{"compound": "monoclinic Gd3RbNa2S6", "space_group": "C2/m", "method": "v2-sregTM", "magnetic moment per atom [μ_B/atom]": 1.75}